Simulation summary

| formula | symmetry | case | method | remark | result |
|---|---|---|---|---|---|
| α-cristobalite SiO2(101) with 4.9 single Si-OH groups per nm² | - | reaction O-Ni(acac)* + H2 → O-NiH* + Hacac (co-reactant's ligand exchange; following O-H* + Ni(acac)2 → O-Ni(acac)* + Hacac; the grafted Ni is bonded to one O and one OH of the surface), lateral cell area of 1.63 nm² | transition-state theory on r²SCAN+rVV10 | this method missed its lab check on barriers; the products lie above the transition state | log10 of the rate of crossing the barrier in s⁻¹ (from the gas at 1 Torr, per free site, 100 °C) -14.9; log10 of the rate of crossing the barrier in s⁻¹ (from the gas at 1 Torr, per free site, 200 °C) -11.0; log10 of the rate of crossing the barrier in s⁻¹ (from the gas at 1 Torr, per free site, 300 °C) -8.5; log10 of the rate of crossing the barrier in s⁻¹ (from the gas at 1 Torr, per free site, 400 °C) -6.7 |
| wurtzite AlN | P63mc | Zr on Al's site, charge 0, spin 1/2, about Cs symmetry, nucleus: Zr with 5 N at 2.06 to 2.74 Å, part of the defect and with the most spin | PBEsol on HSE06 geometries | - | net spin on the atom (in its Voronoi cell) 0.528 electrons |
| monoclinic HfO2 | - | S_{O}–Ta_{Hf}, charge 0, spin 1/2, on the O site with 3 Hf at a mean 2.08 Å, about C1 symmetry, nucleus: Hf with 6 O at 2.04 to 2.34 Å and 1 S at 2.38 Å, 4.43 Å from the atom with the most spin | PBEsol on HSE06 geometries | hardly checked against measurements for such a metal; the isotropic part lacks core polarization | isotropic ¹⁷⁷Hf hyperfine coupling a 20.6 MHz; axial ¹⁷⁷Hf hyperfine coupling b (A∥ = a + 2b) 1.04 MHz |
| reaction Ru(Me-amd)2(CO)2* → Ru(Me-amd)(CO)2* + Me-amd* on Ru(0001) precovered with 1.9 Me-amd per nm² | - | 1.59 nm² cell, Me-amd: N,N'-dimethylacetamidinate | harmonic transition-state theory on RPBE//rev-vdW-DF2 | may be too fast, as any rise to the separated fragments isn't counted | log10 of the reaction probability per collision from the gas (300 °C, if the layer doesn't block it) -32.9 |
| O-vacancy defect near the HfO2(100) (orthorhombic)/SiO2 (amorphous) interface | - | distance to interface 1 = 1.9 Å, in a-SiO2, Si coordination number 2 | HSE06 hybrid DFT | one site in one model | net spin moment (charge state +1) 1 μB; shortest distance across the vacancy, Si-Si (charge state +1) 2.79 Å; largest Hirshfeld spin of one atom, on Si (charge state +1) 0.33 μB |
| MoSi2 | I4/mmm | Si_{i} defect | r2SCAN meta-GGA | this method missed its lab check on diffusion in compounds; a lower path may exist; may not be converged with the cell's size | activation energy of diffusion, formation plus migration (along c, stoichiometric crystal at 300 °C) 7.78 eV |
| diamond cubic Si | Fd-3m | Ca_{i} defect, charge 0, spin 1, about C3v symmetry, nucleus: Si with 4 Si at 2.35 to 2.36 Å, 5.97 Å from the atom with the most spin, mean of 6 alike | DD-PBE0 on HSE06 geometries | probably depends on the cell's size | net spin on the atom (in its Voronoi cell) 0.009 electrons |
| hexagonal GaN | - | Al_{Ga}–Li_{Ga}, Q = 0, S = 1, ~C1 | HSE06 hybrid DFT | - | net spin on all the Al atoms 0.00 electrons; net spin on all the Ga atoms -0.04 electrons; net spin on all the Li atoms 0.06 electrons; net spin on all the N atoms 1.98 electrons |
| 7-cation-layer free-standing (0001) slab of hexagonal wurtzite GaN (P63mc) | - | p(2×2), +P face capped with 3 OH⁻ and −P face with 3 H⁺, 1 Sc on Ga sites per 35 Å², dopants in the top cation layer of the −P face | r²SCAN on r²SCAN+rVV10 geometries | not checked against measurements | solution energy (taking up rock-salt ScN and giving off wurtzite GaN) 1.236 eV per Sc |
| As2Se3 glass | - | reaction Se-Se + H2 → Se-H + H-Se of one molecule with one Se-Se bond, at one 2.37 Å bond picked for a low product, with the attacked Se bonded to 1 Se and 1 As, and the leaving Se to 1 Se and 1 As at an angle of 97° to the bond | rev-vdW-DF2 on r²SCAN+rVV10 geometries | the same calculation in r2SCAN+rVV10 missed its lab check on reaction energies; a learned potential made the glass | reaction energy (from the free gas and the empty glass, negative if favourable) 0.11 eV |
| clean α-Al2O3(0001) slab | - | Al atom (bonded to 3 N, and to 3 O of the surface) of intact adsorbed Al(NMe2)3, θ = 0.73 nm⁻² | PBEsol ΔSCF on r²SCAN+rVV10 geometries | its lab check passed, but had no case like this; partly dissociated, with a bond stretched by over 18% | core-level Al 2p3/2 binding-energy shift (relative to the substrate's own line) 1.07 eV |
| the reaction AlCpI* → AlI* + (Cp)* on Al/Rh-terminated RhAl(110) | - | - | harmonic transition-state theory on optB88-vdW//rev-vdW-DF2 | the same calculation in rev-vdW-DF2 missed its lab check on barriers; an adsorbate's ring lies on the surface, and has nearly left its metal | log10 of the forward rate constant in s⁻¹ (200 °C) 11.0; log10 of the forward rate constant in s⁻¹ (300 °C) 11.4; log10 of the forward rate constant in s⁻¹ (400 °C) 11.7 |
| aqueous cleavage of the Si-H bond of Si(OH)-H on an edge of a ten-atom cage cut from silicon and capped with H, as on a (100) face (a cluster model of silicon) by F⁻ with NH4⁺ | - | extra explicit H2O: 3, etchant: 1 mol/L, preassociated, mechanism: associative | r²SCAN-D4/SMD//B3LYP-D4 | this method missed its lab check | Gibbs energy of the reactant complex relative to the separated reactants (25 °C) 11.6 kJ/mol; Gibbs energy of the intermediate relative to the separated reactants (adduct, 25 °C) 32.5 kJ/mol; Gibbs energy of the second transition state relative to the separated reactants (Si-H breaks and H transfer, 25 °C) 57.4 kJ/mol; Gibbs energy of the product complex relative to the separated reactants (25 °C) -53.7 kJ/mol |
| single W adatom on Al(111) with 0.25 ML Ag substituted into the top layer | - | - | transition-state theory on RPBE | not checked against measurements; the adatom is metastable, as it's lower once it enters or rearranges the surface; functionals disagree on its spin; the added element's arrangement is assumed; the prefactor is assumed, and may be tenfold off | rate per path of exchange with a surface atom (25 °C) 1.5e+07 s⁻¹; rate per path of exchange with a surface atom (100 °C) 2.5e+08 s⁻¹; rate per path of exchange with a surface atom (250 °C) 6.8e+09 s⁻¹; rate per path of exchange with a surface atom (400 °C) 4.5e+10 s⁻¹ |
| W | Pm-3n | A15, tension ∥ [111], all other σ_ij = 0 | r2SCAN meta-GGA | not checked against measurements; the functionals may not fail in the same way | engineering tensile strain at the peak stress 17.5 % |